Formula, Space group, System, Theory, Remark, Result
HfTi2C3, P-3m1, -, DFT (PBE), -, volume 11.0 Å^3/atom
MoSeTe, Pm, -, DFT-LDA, doubtful, conduction-band effective mass 0.59 m_0
YCI, C2/m, "free-standing 2D crystal, 2-layer-thick film", r2SCAN+rVV10, -, work function 4.39 eV
WMoO4(100) slab, Cmmm, 3.5-Å-thick slab, DFT (PBEsol), -, surface energy σ 1.83 J/m^2
zeta-Fe2N-type tungsten semicarbide(001) slab, -, 7.8-Å-thick slab, SevenNet-0 (machine-learned potential), -, surface energy σ 3.97 J/m^2
Ta5NbN6, P-6, -, LAK, -, average DOS within approximately ±0.4 eV of the Fermi level 0.085 states/eV per atom
Pd5PtGe3, Amm2, -, PET-OMat-S (machine-learned potential), -, heat of formation -0.52 eV per atom
Sn3SiGe4, P-43m, -, DFT (PBE), -, heat of formation 0.06 eV per atom
Ti7Nb3Si6, P-62m, -, DFT (PBEsol), -, heat of formation -0.78 eV per atom
CoNiSi4, R-3m, -, MACE-MPA-0 (machine-learned potential), -, volume 13.1 Å^3/atom
HfTeSe, -, sheet, DFT (PBEsol), -, work function 4.94 eV
W3MoB8, P3m1, -, PET-OMat-S (machine-learned potential), -, K0 325 GPa